With r2SCAN ΔSCF on r2SCAN+rVV10 geometries, we obtain for a surface Si atom (bonded to 3 Si, and to N of the adsorbate; 0.2 Å below the adsorbate-free surface's top heavy atom) beside reacted SiMe3(NHSiMe3) (split into C3H9Si (on Si) and C3H10NSi (on Si)) on clean Si(100)-p(2×2) surface with asymmetric dimers (coverage 0.85 per nm²) (remark: its lab check passed, but had no case like this; other products may be lower) a BE(Si 2p3/2) relative to E_vac of the surface prior to adsorption (single-line experimental calibration) of 104.74 eV, a ΔBE(Si 2p3/2) vs. the substrate peak of 0.50 eV, a Si 2p3/2 CLS in the initial-state approximation, relative to the substrate peak of 0.22 eV and a Si 2p3/2 core-level shift from the substrate line (final-state part only) of 0.28 eV.